* BiSb₃Se₃Te₃ (space group No. 160): PBE+D3(BJ) (remark: doubtful: the gap is so narrow that the bands may be inverted) hole mass (harmonic mean over directions) 0.286 m_e
* W3MoO12 (space group Cm), -1.2% uniaxial strain along [100]: r2SCAN meta-GGA (remark: doubtful) hole mass (harmonic mean over directions) 1.647 m_e
* 3C-SiC (space group F-43m), -1.5% uniaxial strain along [001]: SCAN hole mass (harmonic mean over directions) 0.475 m_e, energy relative to the unstrained cell 2.571 meV/atom, uniaxial stress, positive in tension -5.122 GPa; vs observed: unstrained SiC (3C, F-43m): hole mass = 0.45 m_e
* CdInAlO₄ (space group No. 74), under biaxial strain of +1.5% in the (001) plane: optB86b-vdW hole mass (harmonic mean over directions) 1.341 m_e
* K2WO4 (space group C2/m), -0.8% biaxial strain in the (001) plane: DFT (PBEsol) hole mass (harmonic mean over directions) 2.924 m_e, energy relative to the unstrained cell 0.467 meV/atom, mean in-plane stress, positive in tension -0.527 GPa
* Sr₂SnTiO₆ (space group No. 123): DFT (PBEsol) (remark: doubtful) hole mass (harmonic mean over directions) 1.086 m_e
* GeZr₂O₆ (space group No. 21): PBE+U (remark: doubtful) hole mass (harmonic mean over directions) 3.256 m_e
* SnC₇ (space group No. 215), fixed GeC₇ cell: DFT-LDA hole mass (harmonic mean over directions) 0.381 m_e
* Cd₂InAl₃O₈ (space group No. 8), under biaxial strain of +4.5% in the (001) plane, other dimensions fixed: DFT (PBEsol) (remark: doubtful) hole mass (harmonic mean over directions) 2.439 m_e
* Ga₂AlPAs₂ (space group No. 119), under biaxial strain of -3.6% in the (100) plane, other dimensions fixed: PBEsol+D3(BJ) hole mass (harmonic mean over directions) 0.216 m_e, energy relative to the unstrained cell 35.55 meV/atom, mean in-plane stress, positive in tension -7.875 GPa
* pyrargyrite Ag₃SbS₃, under biaxial strain of -2.4% in the (0001) plane: DFT (PBEsol) hole mass (harmonic mean over directions) 0.429 m_e, energy relative to the unstrained cell 1.984 meV/atom, mean in-plane stress, positive in tension -0.647 GPa
* Ba₂BiTaO₆ (space group No. 25): GLLB-SC (remark: doubtful) hole mass (harmonic mean over directions) 1.264 m_e
* ordered Sn₀.₅Ge₀.₅O₂ (space group No. 14), under biaxial strain of +2% in the (001) plane: DFT (PBE) hole mass (harmonic mean over directions) 1.674 m_e, energy relative to the unstrained cell 7.132 meV/atom, mean in-plane stress, positive in tension 5.212 GPa
* theta-Al₂O₃, pressure: 2.5 GPa: optB88-vdW hole mass (harmonic mean over directions) 3.836 m_e
* NbNO (space group No. 109), pressure: 16 GPa: DFT (PBE) (remark: doubtful) hole mass (harmonic mean over directions) 0.459 m_e
* ordered Si₂.₅Ge₀.₅N₄ (space group No. 9): DFT (PBE) hole mass (harmonic mean over directions) 1.450 m_e
* Zr6TiGeO16 (space group C2): DFT (PBE) hole mass (harmonic mean over directions) 1.901 m_e
* MgZn3O4 (space group P3m1): r2SCAN meta-GGA hole mass (harmonic mean over directions) 0.900 m_e
* Sn₄GeSiO₈ (space group No. 156): r2SCAN meta-GGA hole mass (harmonic mean over directions) 0.941 m_e
* SrCaSn2O6 (space group P4/mmm): PW91 (remark: doubtful) hole mass (harmonic mean over directions) 1.043 m_e
* Li2HfWS6 (space group R3): mBJ hole mass (harmonic mean over directions) 1.182 m_e
* Ag₂PbO₂ (space group No. 15), under biaxial strain of +1.5% in the (001) plane: DFT (PBE) (remark: doubtful) hole mass (harmonic mean over directions) 1.062 m_e
* AlBP2 (space group P3m1), -2% biaxial strain in the (0001) plane: r2SCAN meta-GGA hole mass (harmonic mean over directions) 0.431 m_e, energy relative to the unstrained cell 10.46 meV/atom, mean in-plane stress, positive in tension -5.360 GPa
* Mg₂ZrO₄ (space group No. 74), +2% uniaxial strain parallel to [010]: DFT (PBEsol) (remark: doubtful) hole mass (harmonic mean over directions) 1.299 m_e